We ran DD-r2SCAN on Sn on Si's site next to interstitial F in diamond cubic Si [Fd-3m] (net spin 0 μB at charge +1 and 1 μB at charge 0, in a metastable form at charge +1) (remark: it has rearranged away from the named sites; one charge is never the lowest (negative U); the pair isn't bound at some charges) and found that its (+/0) charge transition level above the VBM is 0.96 eV and its (+/0) charge transition level below the CBM is 0.19 eV. When a substitutional germanium impurity at the phosphorus site (Ge_P) in ordered In0.25Al0.75P [P-43m, #215] (alloy with ordered site occupancies) is calculated with r2SCAN with HSE06 band edges (remark: the host's gap may be too narrow; this method missed its lab check), the (+/0) charge transition level above the VBM is 0.28 eV, the (+/0) charge transition level below the CBM is 2.12 eV, the (0/-) charge transition level above the VBM is 0.85 eV and the (0/-) charge transition level below the CBM is 1.55 eV.